r2SCAN meta-GGA run on Au₃La in Fm-3m, cubic finished: volume per atom = 22.4 Å3/atom
r2SCAN meta-GGA run on Ga₃Ni₂Mg₂ in C2/m, monoclinic finished: volume per atom = 15.2 Å3/atom
r2SCAN meta-GGA run on AuRhHf₂ in P4/mmm, tetragonal finished: volume per atom = 18.3 Å3/atom
r2SCAN meta-GGA run on PtCaP in I4₁md, tetragonal finished: volume per atom = 19.7 Å3/atom